Crystal & System & Functional & Remark & Mean Cl-Si ICOHP for added chlorine bonded to 1 Si [eV] & ICOBI_avg (Cl–Si) for added Cl with 1 Cl–Si bonds \\
\hline
Si(100) 2×1 with each dimer OH-capped on one atom and H-capped on the other, the OH-capped atoms all on the same side of the row, and 2.5 Cl per nm² substituted for OH & A = 1.18 nm² per surface cell & r2SCAN+rVV10 & from a provisional projection & -6.94 & 0.87 \\